With PET-OMat-S (machine-learned potential), we obtain for Fe<sub>2</sub>Co<sub>5</sub>Ni (P4/mmm) (remark: without LO-TO splitting) an ω<sub>max</sub>(Γ) of 274 cm^-1.
Calculations on Ga<sub>2</sub>S<sub>2</sub>Te (I4<sub>1</sub>md) (under 4 GPa pressure) with PBEsol (remark: without LO-TO splitting) yield an ω<sub>max</sub>(Γ) of 419 cm^-1.
Calculations on ordered Ta<sub>0.5</sub>Nb<sub>0.5</sub>S<sub>4</sub> (P422) with PET-OMat-S (machine-learned potential) (remark: without LO-TO splitting) yield an ω<sub>max</sub>(Γ) of 386 cm^-1.
Calculations on WTi<sub>2</sub>VSi<sub>4</sub> (Pmm2) with SevenNet-l3i5 (machine-learned potential) (remark: doubtful: it relaxed to a cell whose proportions differ from the given one's by over 8%; without LO-TO splitting) yield an ω<sub>max</sub>(Γ) of 417 cm^-1.
With PET-OMAD-S (machine-learned potential), we obtain for ordered In<sub>0.25</sub>Ga<sub>0.5</sub>Al<sub>0.25</sub>Sb (Pmm2) (remark: without LO-TO splitting) an ω<sub>max</sub>(Γ) of 317 cm^-1.
With PET-MAD-S 1.6 (machine-learned potential), we obtain for CuIn<sub>2</sub> (P-3m1) (under 4 GPa pressure) (remark: without LO-TO splitting) an ω<sub>max</sub>(Γ) of 212 cm^-1.
Calculations on Ni<sub>2</sub>Ge<sub>3</sub> (P-3m1) with PBE (remark: without LO-TO splitting) yield an ω<sub>max</sub>(Γ) of 193 cm^-1.
With PBEsol, we obtain for CdHgTe2 (P3m1) (at 2 GPa) (remark: without LO-TO splitting) an ω<sub>max</sub>(Γ) of 156 cm^-1.